PBEsol on HSE06 geometries gives V_O in rutile germanium dioxide [P42/mnm] (charge +1, spin 1/2, about C2v symmetry, nucleus: Ge with 6 O at 1.87 to 1.95 Å, 3.41 Å from the atom with the most spin) (remark: this charge is never the stable one) a ⁷³Ge quadrupolar coupling constant of 16.8 MHz and a site spin magnetisation (Voronoi-cell integration) of 0.020 electrons.
DD-PBE0 on HSE06 geometries gives the O_i–Ge_Si complex in alpha-quartz silica [P3221] (charge +2, spin 1, about C1 symmetry, nucleus: Ge with 4 O at 1.69 to 1.91 Å, part of the defect, 3.3 Å from the atom with the most spin) a ⁷³Ge quadrupolar coupling constant of -66.0 MHz and a site spin magnetisation (Voronoi-cell integration) of 0.000 electrons.